Calculated properties

r2SCAN+rVV10 run on cubic Pd(111) deposited on rhombohedral KNdS2(0001) (remark: this method failed a lab check: work of separation) finished: work per unit area to separate the interface into two free surfaces = 0.42 J m⁻²
r2SCAN with HSE06 band edges run on Lu contact on O-terminated diamond(111) (remark: this method failed its lab check) finished: ΦBn = 3.78 eV, ΦBp = 1.52 eV
r2SCAN with HSE06 band edges run on Pt3Sn contact on InAlP2(001) (remark: this method failed its lab check) finished: ΦBn = 1.19 eV, ΦBp = 1.04 eV
r2SCAN+rVV10 with HSE06 band edges run on C2/m As2Te3(100) on I4/mmm SnF4(001) finished: valence band offset Ev(As2Te3) − Ev(SnF4) = 5.50 eV, conduction band offset Ec(As2Te3) − Ec(SnF4) = 0.62 eV
r2SCAN+rVV10 with HSE06 band edges run on Pb(001) on a LiF(001) substrate finished: ΦBn = 6.26 eV
HSE06+SOC run on In0.5625Al0.4375As/In0.4375Ga0.5625As0.8125Sb0.1875 on InP(001) finished: conduction band offset Ec(In0.4375Ga0.5625As0.8125Sb0.1875) − Ec(In0.5625Al0.4375As) = -0.357 eV, valence band offset Ev(In0.5625Al0.4375As) − Ev(In0.4375Ga0.5625As0.8125Sb0.1875) = -0.433 eV, calculated Eg(In0.5625Al0.4375As) = 1.293 eV, calculated Eg(In0.4375Ga0.5625As0.8125Sb0.1875) = 0.503 eV
DFT-r2SCAN run on nitrogen replacing germanium at the interface between NiGe(010) and Ge(001), 0.78×10¹⁴ atoms/cm² (remark: another sort of site lies lower; an idealized interface; this method failed its lab check) finished: segregation energy relative to bulk germanium = -1.89 eV, ΔE_seg (NiGe bulk → interface) = -1.96 eV
DFT-r2SCAN run on Cu3Lu/a-ZrO2 gate stack (remark: a learned potential made the glass) finished: electrode work function (WF) after interface cleavage = 3.274 eV, unrelaxed work of adhesion = 2.815 J m⁻²
r2SCAN+rVV10 run on Ti(0001) on MoSi-ended Mo3Si(001) (A15 structure) finished: film–substrate separation = 2.09 Å
DFT-r2SCAN run on amorphous La0.9Nb0.1O1.6 on GaN (remark: a learned potential made the glass) finished: insulator mass density ρ = 5.877 g cm⁻³, electronic contribution to the insulator's dielectric constant = 4.121
r2SCAN+rVV10 run on trigonal ThCu2P2(0001) deposited on monoclinic La2Si2O7(001) finished: work per unit area to separate the interface into two free surfaces = 0.73 J m⁻², shortest film–substrate distance = 2.01 Å, interfacial dipole = -0.01 eV
DFT-r2SCAN run on a-Al0.6Si0.4O0.68N0.68/Si interface (remark: a learned potential made the glass; this method failed its lab check) finished: insulator mass density ρ = 2.615 g cm⁻³, electronic contribution to the insulator's dielectric constant = 3.040
r2SCAN+rVV10 run on orthorhombic Sr2In2O5(100) deposited on rhombohedral KYS2(10-14) finished: work per unit area to separate the interface into two free surfaces = 1.34 J m⁻², shortest film–substrate distance = 2.14 Å, interfacial dipole = 0.03 eV
r2SCAN+rVV10 with HSE06 band edges run on cubic ZnS(100) on tetragonal CuAlTe2(001) finished: valence band offset Ev(ZnS) − Ev(CuAlTe2) = -1.50 eV, conduction band offset Ec(ZnS) − Ec(CuAlTe2) = -0.21 eV
r2SCAN+rVV10 with HSE06 band edges run on single-layer MoS2 on an Os(0001) electrode (remark: this method failed a lab check: a barrier's change between two contacts, against spectra) finished: ΦBn = 0.631 eV, ΦBp = 1.446 eV
r2SCAN+rVV10 with HSE06 band edges run on tetragonal Ni3P(101) on a tetragonal Ba2TiSi2O8(100) substrate (remark: this method failed a lab check: a barrier's change between two metals on one substrate) finished: ΦBn = 1.64 eV, ΦBp = 4.22 eV